DFT results

With scalar-relativistic CCSD(T), we obtain for an isolated pair of neutral Na and Y atoms (lowest electronic state found, relative to the separate atoms) (remark: not checked against measurements) an interaction energy ΔE_int at 0.3 Å of 3339.9 eV, an interaction energy ΔE_int at 0.35 Å of 2277.8 eV, an interaction energy ΔE_int at 0.4 Å of 1619.6 eV, an interaction energy ΔE_int at 0.45 Å of 1193.0 eV, an interaction energy ΔE_int at 0.5 Å of 898.1 eV and an interaction energy ΔE_int at 0.6 Å of 513.5 eV. Calculations on an isolated Ag⁰–Hg⁰ atom pair (lowest electronic state found, relative to the separate atoms) with scalar-relativistic MP2 (remark: not checked against measurements) yield an interaction energy ΔE_int at 1.6 Å of 24.34 eV, an interaction energy ΔE_int at 1.8 Å of 9.668 eV, an interaction energy ΔE_int at 2 Å of 3.468 eV, an interaction energy ΔE_int at 2.2 Å of 0.957 eV, an interaction energy ΔE_int at 2.4 Å of 0.025 eV and an interaction energy ΔE_int at 2.6 Å of -0.260 eV. With scalar-relativistic MP2, we obtain for an isolated P⁰–Hf⁰ atom pair (lowest electronic state found, relative to the separate atoms) (remark: not checked against measurements; lacks spin-orbit coupling, which matters here; less sure, as one determinant describes the pair poorly) an interaction energy ΔE_int at 1.2 Å of 47.95 eV and an interaction energy ΔE_int at 1.3 Å of 30.87 eV. Calculations on an isolated Fe⁰–Ag⁰ atom pair (lowest electronic state found, relative to the separate atoms) with scalar-relativistic ωB97M-V (remark: not checked against measurements) yield an interaction energy ΔE_int at 0.3 Å of 7849.6 eV, an interaction energy ΔE_int at 0.35 Å of 5276.2 eV, an interaction energy ΔE_int at 0.4 Å of 3669.4 eV, an interaction energy ΔE_int at 0.45 Å of 2635.0 eV, an interaction energy ΔE_int at 0.5 Å of 1942.0 eV and an interaction energy ΔE_int at 0.6 Å of 1034.4 eV. With scalar-relativistic r2SCAN, we obtain for an isolated pair of neutral S and Nb atoms (lowest electronic state found, relative to the separate atoms) (remark: not checked against measurements) an interaction energy ΔE_int at 1.1 Å of 71.45 eV, an interaction energy ΔE_int at 1.2 Å of 45.32 eV, an interaction energy ΔE_int at 1.3 Å of 27.85 eV, an interaction energy ΔE_int at 1.4 Å of 15.98 eV, an interaction energy ΔE_int at 1.5 Å of 8.002 eV and an interaction energy ΔE_int at 1.6 Å of 2.655 eV. With scalar-relativistic ωB97M-V, we obtain for an isolated As⁰–Tc⁰ atom pair (lowest electronic state found, relative to the separate atoms) (remark: not checked against measurements) an interaction energy ΔE_int at 0.3 Å of 8912.9 eV, an interaction energy ΔE_int at 0.35 Å of 5960.5 eV, an interaction energy ΔE_int at 0.4 Å of 4140.7 eV, an interaction energy ΔE_int at 0.45 Å of 2998.8 eV, an interaction energy ΔE_int at 0.5 Å of 2173.7 eV and an interaction energy ΔE_int at 0.6 Å of 1144.9 eV. Calculations on an isolated B⁰–Cr⁰ atom pair (lowest electronic state found, relative to the separate atoms) with scalar-relativistic Hartree-Fock (remark: not checked against measurements) yield an interaction energy ΔE_int at 0.8 Å of 56.73 eV, an interaction energy ΔE_int at 0.9 Å of 34.35 eV, an interaction energy ΔE_int at 1 Å of 21.47 eV, an interaction energy ΔE_int at 1.1 Å of 14.21 eV, an interaction energy ΔE_int at 1.2 Å of 9.852 eV and an interaction energy ΔE_int at 1.3 Å of 6.959 eV. Calculations on an isolated Ti⁰–Pd⁰ atom pair (lowest electronic state found, relative to the separate atoms) with scalar-relativistic CCSD(T) (remark: not checked against measurements) yield an interaction energy ΔE_int at 0.3 Å of 6846.4 eV, an interaction energy ΔE_int at 0.35 Å of 4589.3 eV, an interaction energy ΔE_int at 0.4 Å of 3208.5 eV, an interaction energy ΔE_int at 0.45 Å of 2312.2 eV, an interaction energy ΔE_int at 0.5 Å of 1707.5 eV and an interaction energy ΔE_int at 0.6 Å of 975.5 eV. With scalar-relativistic Hartree-Fock, we obtain for an isolated O⁰–Ru⁰ atom pair (lowest electronic state found, relative to the separate atoms) (remark: not checked against measurements) an interaction energy ΔE_int at 1 Å of 36.51 eV, an interaction energy ΔE_int at 1.1 Å of 20.72 eV, an interaction energy ΔE_int at 1.2 Å of 11.66 eV, an interaction energy ΔE_int at 1.3 Å of 6.074 eV, an interaction energy ΔE_int at 1.4 Å of 2.395 eV and an interaction energy ΔE_int at 1.5 Å of 0.387 eV. With scalar-relativistic PBE0, we obtain for an isolated K⁰–Ni⁰ atom pair (lowest electronic state found, relative to the separate atoms) (remark: not checked against measurements) an interaction energy ΔE_int at 1.1 Å of 39.89 eV, an interaction energy ΔE_int at 1.2 Å of 24.65 eV, an interaction energy ΔE_int at 1.3 Å of 14.95 eV, an interaction energy ΔE_int at 1.4 Å of 8.920 eV, an interaction energy ΔE_int at 1.5 Å of 5.272 eV and an interaction energy ΔE_int at 1.6 Å of 3.127 eV. With scalar-relativistic MP2, we obtain for an isolated V⁰–Xe⁰ atom pair (lowest electronic state found, relative to the separate atoms) (remark: not checked against measurements) an interaction energy ΔE_int at 2.6 Å of 0.264 eV, an interaction energy ΔE_int at 2.8 Å of 0.075 eV and an interaction energy ΔE_int at 3 Å of 0.005 eV. With scalar-relativistic Hartree-Fock, we obtain for an isolated Al⁰–Se⁰ atom pair (lowest electronic state found, relative to the separate atoms) (remark: not checked against measurements) an interaction energy ΔE_int at 1.2 Å of 35.49 eV, an interaction energy ΔE_int at 1.3 Å of 23.49 eV, an interaction energy ΔE_int at 1.4 Å of 14.83 eV, an interaction energy ΔE_int at 1.5 Å of 8.670 eV, an interaction energy ΔE_int at 1.6 Å of 4.407 eV and an interaction energy ΔE_int at 1.8 Å of -0.258 eV. With scalar-relativistic r2SCAN, we obtain for an isolated Ar⁰–Sn⁰ atom pair (lowest electronic state found, relative to the separate atoms) (remark: not checked against measurements) an interaction energy ΔE_int at 2 Å of 3.457 eV, an interaction energy ΔE_int at 2.2 Å of 1.551 eV, an interaction energy ΔE_int at 2.4 Å of 0.650 eV, an interaction energy ΔE_int at 2.6 Å of 0.232 eV, an interaction energy ΔE_int at 2.8 Å of 0.046 eV and an interaction energy ΔE_int at 3 Å of -0.027 eV. With scalar-relativistic PBE0, we obtain for an isolated Al⁰–Ge⁰ atom pair (lowest electronic state found, relative to the separate atoms) (remark: not checked against measurements) an interaction energy ΔE_int at 1.8 Å of 1.033 eV, an interaction energy ΔE_int at 2 Å of -1.132 eV and an interaction energy ΔE_int at 2.2 Å of -2.168 eV. Calculations on an isolated N⁰–Cs⁰ atom pair (lowest electronic state found, relative to the separate atoms) with scalar-relativistic Hartree-Fock (remark: not checked against measurements) yield an interaction energy ΔE_int at 0.5 Å of 797.3 eV, an interaction energy ΔE_int at 0.6 Å of 459.9 eV, an interaction energy ΔE_int at 0.7 Å of 283.7 eV, an interaction energy ΔE_int at 0.8 Å of 182.2 eV, an interaction energy ΔE_int at 0.9 Å of 117.5 eV and an interaction energy ΔE_int at 1 Å of 74.36 eV. With scalar-relativistic CCSD(T), we obtain for an isolated Be⁰–N⁰ atom pair (lowest electronic state found, relative to the separate atoms) (remark: not checked against measurements) an interaction energy ΔE_int at 1.2 Å of 0.511 eV and an interaction energy ΔE_int at 1.3 Å of -0.417 eV.